Crystal	Symmetry	Case	Method	Remark	Result
LiAuH2	R-3m	+3% uniaxial strain along [0001]	PBEsol on HSE06 bands + spin-orbit coupling	doubtful	hole mobility at 300 K (mean over directions) 596.8 cm²/(V s); hole mobility at 300 K (along the stress) 124.4 cm²/(V s); hole mobility at 300 K (across the stress, on average) 833.0 cm²/(V s)
Sc<sub>3</sub>PtRh<sub>2</sub>Ga<sub>3</sub>	P-62m, hexagonal	-	DFT (r2SCAN)	-	density of states within about 0.2 eV of the Fermi level 0.636 states/eV per atom